Calculated properties

[MACE-MPA-0 (machine-learned potential)] HfTaAsP (P-6m2): average volume per atom = 17.8 A^3/atom
[DFT-PBEsol] Au6In (P4/mmm): formation enthalpy = 0.01 eV per atom
[DD-PBE0] cubic Ca4PoTe3 (Pm-3m): computed band gap = 2.43 eV
[DFT-PBEsol] rhombohedral RaSnF6 (R-3): formation enthalpy = -3.08 eV per atom
[DFT-r2SCAN] orthorhombic Mo2IrNi (Pmm2): electron-phonon coupling constant λ = 0.421, average distance an electron travels between collisions at 300 K = 5.584 nm
[DFT-r2SCAN] tetragonal Mg5S4Te (I-4m2): crystal density = 2.546 g/cm^3, mean nearest-neighbour distance = 2.497 angstrom, a-axis lattice constant = 4.140 angstrom, cell length c = 28.72 angstrom, mean distance d_avg of the 4 nearest atoms from the Mg site = 2.523 angstrom
[DFT-PBEsol] trigonal MgHg5Se4Te2 (P31m): Voigt–Reuss–Hill shear modulus = 13.11 GPa, Young's modulus (Voigt–Reuss–Hill average) = 35.92 GPa, elastic stiffness coefficient c11 = 63.94 GPa, elastic stiffness coefficient c12 = 40.24 GPa, elastic stiffness coefficient c13 = 32.54 GPa, elastic stiffness coefficient c33 = 76.73 GPa
[DFT-r2SCAN] Zn3Al (Pm-3m): crystal density = 6.235 g/cm^3, mean nearest-neighbour distance = 2.759 angstrom, a-axis lattice constant = 3.902 angstrom, mean first-shell distance ⟨R⟩ for the Zn site = 2.819 angstrom
[AM05+U] trigonal Hg4Zn2S3Se3 (P3m1): average volume per atom = 25.1 A^3/atom
[r2SCAN+SOC] tetragonal ZrGe2CuN (P4/mmm): near-Fermi-level density of states (DOS, window half-width ≈ 0.2 eV) = 0.319 states/eV per atom
[DFT-PBEsol] rhombohedral BeCd2ZnSe4 (R3m): formation enthalpy = -0.57 eV per atom
[HSE12] hexagonal Nb4CuGaC2 (P-6m2): near-Fermi-level density of states (DOS, window half-width ≈ 0.2 eV) = 0.305 states/eV per atom